Simulation summary

CaZnSn2 in P4/mmm by PBEsol (remark: doubtful) -> mean Fermi speed 6.652 10⁵ m/s